[DFT-HSE06] Ba3HfZr2P6 (C2/m): computed band-gap energy = 0.0 eV
[DFT-r2SCAN] SiC (P3m1), under uniaxial strain of -2% in the [1-100] direction: computed band-gap energy = 1.9 eV; vs experiment: unstrained SiC (4H, P63mc): band gap = 3.26 eV (indirect)